Simulation summary

The reaction O-H* + HfCl4 → O-HfCl3* + HCl at a full inhibitor layer of phenylphosphonic acid (bound by PhPO3H2 + OH* → PC6H5O3* + H* + H2O; 3.3 per nm²) on amorphous HfO2 with 6.7 OH per nm² (1.19 nm² cell) was studied in ωB97M-V//r2SCAN+rVV10 (remark: not checked against measurements; one patch of a glass that a learned potential made), where its adsorbed-product state energy with respect to the isolated reactants equals -0.89 eV and its overall reaction energy, separated reactants to separated products equals -1.21 eV.